{"formula": "AlH(CH3)I(ads) → Al(CH3)I(ads) + H(ads) on Al-terminated Al3Ti(110)", "xc": "RPBE//rev-vdW-DF2", "remark": "this method puts whole depositions too far uphill", "reaction energy with each species adsorbed separately [eV]": 0.05}
{"formula": "reaction chd* → cyclo[CH2CHCHCHCHCH]* + H* on Mo/N-terminated β-Mo2N(001)", "case": "chd: 1,3-cyclohexadiene", "xc": "optB88-vdW//rev-vdW-DF2", "remark": "not checked against measurements", "reaction energy with each species adsorbed separately [eV]": -0.23}
{"formula": "SiClCH3(ads) → SiCH3(ads) + Cl(ads) on Si-terminated CoSi2(111)", "xc": "rev-vdW-DF2", "remark": "not checked against measurements", "reaction energy with each species adsorbed separately [eV]": 0.03}
{"formula": "bare Rh(111) slab", "case": "reaction HfCl4 → HfCl3* + Cl*, supercell area of 0.99 nm²", "xc": "RPBE//r2SCAN+rVV10", "remark": "not checked against measurements; its electronic state is in doubt; r2SCAN+rVV10's magnetism here may be an artefact", "energy of the adsorbed products relative to the separated reactants [eV]": -0.17}